First-principles data

Formula	Symmetry	Case	Method	Result
EuRh2P2	I4/mmm	-	r2SCAN	bulk elastic modulus 145 GPa
CrPtSb	P213, cubic	no spin	r2SCAN	volume 18.6 A^3/atom